{"formula": "CH3C(CH)CHC(CH3)CH2O adsorbed on Ru(0001)", "xc": "RPBE//rev-vdW-DF2", "remark": "the same calculation in rev-vdW-DF2 missed its lab check", "formation energy (against CH4(g), H2O(g) and H2(g)) [eV]": 7.80}
{"formula": "fluorine substituting for oxygen in amorphous InGaZnO4", "case": "site: O, original coordination: 2 Ga (1.84, 1.88 Å) + 1 Zn (2.03 Å), Fermi level: CBM, reference states: ½F2 and ½O2", "xc": "DD-PBE0", "remark": "a learned potential made the glass; not checked against measurements; one site in one model", "formation energy (charge +1) [eV]": -0.06}